Simulation summary

Compound; Space group; Case; Method; Remark; Result
*BH3 → *BH2 + *H over Mo(111); -; -; rev-vdW-DF2; this method missed its lab check; "forward activation barrier from the adsorbed reactant 0.27 eV; transition-state energy referenced to the vapor-phase reactant -2.57 eV"
bare Cu(111); -; "reaction [C4H10O3P]* + Ru(tmm)(CO)3 → [C4H10O3P]Ru(tmm)(CO)2* + CO (Ru(tmm)(CO)3 = tricarbonyl(trimethylenemethane)ruthenium) at a full inhibitor layer of butylphosphonic acid (bound by BuPO3H2 → PC4H10O3* + ½ H2; 5.4 per nm²), less one molecule per cell,, 1.48 nm² cell"; rev-vdW-DF2//r2SCAN+rVV10; "not checked against measurements; the reference layer relaxed to a lower form"; reaction energy between isolated reactants and isolated products 3.41 eV
gas-phase DEA reaction SnF3(NH2) + e⁻ → SnF2(NH2)⁻ + F; -; -; CCSD(T)//ωB97X-D3(BJ); not checked against measurements; 0 K thermochemical threshold energy 1.50 eV
H-covered Si(001)-2×1; -; "reaction SnCl4(g) + H* → SnCl3* + HCl(g) (exchange with a surface group; the two bonds swap partners) at a surface Ge atom next to Ge, 2.36 nm² cell"; RPBE//r2SCAN+rVV10; "not checked against measurements; other bonds change too"; "energy of the separated products relative to the separated reactants -0.02 eV; ΔE_rxn from the separated reactants to the adsorbed products, prior to desorption 0.07 eV; energy cost of desorbing the gaseous product from the surface -0.09 eV"
wurtzite ZnO containing 50 at.% beryllium relative to total cations; -; fully relaxed, single Zn24Be24O48 SQS; r2SCAN+rVV10; not checked against measurements; "low-frequency dielectric constant for E ⊥ c, clamped cell 8.91; static dielectric constant along c at fixed strain 9.33"
amorphous Si3N4 with 4.3×10¹⁴ cm⁻² NH2 and 4.3×10¹⁴ cm⁻² NH; -; "H2O adsorbed on a full inhibitor layer of acetylacetone (enol) (bound by Hacac + NH2* → C5H7O2* + NH3; 3.4 per nm²), 1.16 nm² surface unit cell"; r2SCAN+rVV10; "one patch of a glass that a learned potential made; the slab has a lower form"; "Δμz of the cell on adsorption, with z along the outward normal and positive meaning positive end outward -0.27 e Å; zero-point energy correction to the adsorption energy 0.08 eV; ΔS_ads^harm at 250 °C, 1 bar -130 J/(mol K)"
R3m InGaZnO4 with 25% of the Ga atoms replaced by Y (3.1×10²¹ cm⁻³); -; crystalline, separate Ga and Zn layers, periodic dopants (q = 0), undoped r2SCAN cell, w/o SOC; DFT (r2SCAN); not checked against measurements; free carriers per dopant in the host bands 0.00
reaction SiH3SiH2SiH2* → SiH2SiH2* + SiH3* on Si-terminated IrSi(011) (axes b < a < c); -; -; optB88-vdW//rev-vdW-DF2; "not checked against measurements; an adsorbate has partly split; a pose with a barely broken bond is lower"; energy of reaction with all species adsorbed separately -0.91 eV
thiophene adsorbed on α-cristobalite SiO2(101) with 2.4 OSiMe3 and 2.4 OH per nm²; -; not dissociated, surface concentration 0.61E14 cm-2; r2SCAN+rVV10; one of several forms of this termination; "distortion energy of the surface on adsorption 0.03 eV; E_def(adsorbate) 0.00 eV; adsorbate-surface interaction energy relative to the deformed fragments -0.54 eV; nonlocal dispersion contribution to the adsorption energy -0.34 eV"
gaseous SnH2(NMe2)2; -; name: bis(dimethylamido)dihydridotin; ωB97X-D3(BJ); -; ZPE correction 4.845 eV
amorphous InGaZnO_x (In/Ga/Zn molar ratio 5/1/3); -; "O atom (bonded to 3 In; 2.97 Å from the defect) at an O vacancy holding two H (charge 0; as two H on metals; the missing O was bonded to 3 In and 1 Zn; nearest metals In at 2.0 Å, In at 2.5 Å, Zn at 2.5 Å, In at 2.7 Å and In at 2.8 Å)"; DFT (r2SCAN); "not checked against measurements; a learned potential made the glass; includes a lasting rearrangement of the glass; with the core hole its sign may differ"; "initial-state contribution to the O 1s binding energy shift from the average over O atoms in the defect-free film -0.89 eV; initial-state O 1s core-level binding energy shift relative to the same atom in the defect-free structure -0.04 eV"
adsorbate-free Ru(0001) surface; -; ordered monolayer of the carboxylic acid C11H5F17O2 (R-COOH → RCOO* + ½ H2, R = 1H,1H,2H,2H-perfluorodecyl), 3.17 molecules/nm², 2 per cell; r2SCAN+rVV10 on rev-vdW-DF2 geometries; "this kind of calculation missed its lab check; such changes were mostly too negative"; change in work function after coating (Δφ) -0.07 eV
aqueous [Ni(C5H10NO2S)(H2O)3]⁺; -; "octahedral, triplet, ligand bound by 1 amine N, 1 carboxyl O and 1 thioether S; ligand, in any protonation state: L-methioninate"; ωB97M-V/SMD//B3LYP-D4 with 12 explicit outer waters; -; total IAO charge of the explicit outer hydration shell 0.10 e
wurtzite Ga0.75Sc0.25N with charge-compensating vacancies on 4.17% of cation sites and 4.17% of N sites; -; fully relaxed, single Ga34Sc12N46 SQS; DFT (PBEsol); not checked against measurements; squared thickness-mode coupling factor k_t² 2.2 %
zinc-blende GaAs; F-43m; interstitial Ga, charge +1, atom: Ga with 4 Ga at 2.64 Å and 6 As at 2.88 Å, part of the defect; DFT (r2SCAN); -; "net Bader charge on Ga in the ground state 0.32 e; Bader charge difference Δq of Ga (defective minus pristine crystal) -0.35 e"
Si(111) covered by 1 ML H (one per top Si atom); -; etch step (*Si)3SiF + HCl(g) → (*Si)2SiClF + *SiH (HCl breaking the Si-Si back bond), surface unit cell of 1.15 nm²; r2SCAN+rVV10; -; "r(Si–Cl) for the newly formed bond, product 2.08 Å; r(Si–H) for the newly formed bond, product 1.50 Å"